{"compound": "HfSi2GeO8", "space_group": "Cmm2", "method": "PET-OMat-S (machine-learned potential)", "bulk modulus K [GPa]": 227}
{"compound": "Hf2SiGe", "space_group": "Pmn21", "method": "PBEsol", "density of states N(E) averaged over approximately EF ± 0.4 eV [states/eV per atom]": 0.265, "VRH shear modulus G [GPa]": 89.40, "Young's modulus (Voigt–Reuss–Hill average) [GPa]": 223.9, "Γ-point frequency of the computational cell's topmost phonon branch [1/cm]": 359.2, "enthalpy of mixing ΔH_mix from the Pnma end members HfSi and HfGe [meV/atom]": 10.66, "νH": 0.252}
{"compound": "Sn3Si4C3", "space_group": "R3m", "system": "ε_biax = +3% in the (0001) plane", "method": "PET-OMat-S (machine-learned potential)", "remark": "without LO-TO splitting", "ω_max(Γ) [1/cm]": 817}
{"compound": "LiRuF6", "space_group": "P312", "system": "-1.2% biaxial strain in the (0001) plane", "method": "r²SCAN", "wavenumber of the lowest-lying optical phonon at the Brillouin zone centre (negative if imaginary) [1/cm]": 127.8}
{"compound": "CoAsO4", "space_group": "C2/m", "method": "r²SCAN+D3(BJ)", "remark": "without LO-TO splitting", "ω_max(Γ) [1/cm]": 689}
{"compound": "BaRhAsO6", "space_group": "P312", "method": "SOGGA", "wavenumber of the lowest-lying optical phonon at the Brillouin zone centre (negative if imaginary) [1/cm]": 90.79}
{"compound": "Ba2SnOS3", "space_group": "Immm", "method": "r²SCAN+D3(BJ)", "wavenumber of the lowest-lying optical phonon at the Brillouin zone centre (negative if imaginary) [1/cm]": -38.72}
{"compound": "TiSiC2", "space_group": "P3m1", "method": "GLLB-SC", "calculated minimum direct energy gap [eV]": 2.116}
{"compound": "LiAgB2Se4", "space_group": "I-4", "method": "PBEsol", "hole conductivity effective mass (directional harmonic mean) [m_e]": 0.797, "VRH shear modulus G [GPa]": 27.45, "Young's modulus (Voigt–Reuss–Hill average) [GPa]": 72.93, "C11 [GPa]": 112.5, "C12 [GPa]": 50.12}
{"compound": "NiCo2Pt", "space_group": "P4/mmm", "method": "PBEsol", "magnetic moment [μ_B/atom]": 1.2}
{"compound": "ordered Cs0.5Rb0.5BiS2", "space_group": "C2", "system": "sheared by +3.6% between the [100] and [010] axes", "method": "PBEsol", "strain energy per atom [meV/atom]": 0.915, "σ_shear [GPa]": 0.234}
{"compound": "RbKSe", "space_group": "Pnma", "method": "PBEsol", "speed of sound (shear waves, polycrystal) [km/s]": 1.668, "elastic-constant Debye temperature TD [K]": 169.1}
{"compound": "hcp hafnium", "space_group": "P63/mmc", "system": "under biaxial strain of +1% in the (10-10) plane, other dimensions fixed", "method": "PBEsol", "remark": "without LO-TO splitting", "ω_max(Γ) [1/cm]": 95}
{"compound": "Cd2MnS3", "space_group": "P63mc", "method": "LDA", "remark": "not the ground state; doubtful: it includes the strain energy of another functional's geometry", "formation enthalpy [eV/atom]": -0.5}
{"compound": "SrLaPt2Zn2", "space_group": "P-3m1", "method": "BEEF-vdW", "remark": "doubtful", "density of states N(E) averaged over approximately EF ± 0.2 eV [states/eV per atom]": 0.617}
{"compound": "BaBi2O4", "space_group": "Cmcm", "method": "HSE06", "remark": "without LO-TO splitting", "ω_max(Γ) [1/cm]": 524}